Calculated properties

Compound; Space group; Functional; Result
BaNa2Mg; Fm-3m, No. 225; r²SCAN; "D_calc 2.267 g/cc; average nearest-neighbour interatomic distance 3.669 Å; lattice constant a 8.472 Å; average distance from the Na site to its 8 nearest neighbors 3.669 Å"
TiCuGaAl; Pmmm, No. 47; r²SCAN; "D_calc 6.040 g/cc; average nearest-neighbour interatomic distance 2.691 Å; lattice constant a 3.763 Å; b lattice parameter 3.849 Å; lattice constant c 3.950 Å; average distance from the Ti site to its 12 nearest neighbors 2.726 Å"